[DFT (PBEsol)] monoclinic Ga6PAs4Sb in Cm, point defect V_Ga× (site 1 of 6), 36-atom supercell, elemental reference states: formation energy = 2.23 eV
[WC] monoclinic LaBrI2 in P21/m, (001) face, slab thickness = 22.5 Å: conduction band minimum below the vacuum level = 3.91 eV
[HSE06 hybrid DFT] Ru4Zn23In in Cmmm: mean density of states in a window of roughly ±0.4 eV centred on EF = 0.297 states/eV per atom
[rev-vdW-DF2] Sb2TeSe2 in C2/m: compression modulus = 36 GPa
[HSEsol] LaCrAs2 in R-3m, (11-20) surface, 4.0 Å film: mean density of states in a window of roughly ±0.2 eV centred on EF = 0.216 states/eV per atom, electron spin polarization in an energy window around EF = 97.55 %, largest local magnetic moment (spin contribution) = 3.397 μB
[vdW-DF-cx] trigonal Ba2Mg2AsPH2 in P31m: computed band-gap energy = 1.84 eV
[r2SCAN meta-GGA] tetragonal VO2 in I4/m: lattice constant a = 10.03 angstrom, cell parameter along the c axis = 2.839 angstrom, D_calc = 3.860 g/cc, average nearest-neighbor distance = 1.840 angstrom, smallest interatomic separation = 1.829 angstrom; vs experiment: a = 8.476, c = 3.824 Å (VO2 (A_H)); VO2 (P21/c): density = 4.65 g/cm³ (specific gravity)
[r2SCAN meta-GGA] tetragonal PdZrSb2 in P4/nmm, (100) face, slab thickness = 6.3 Å: electron work function = 4.48 eV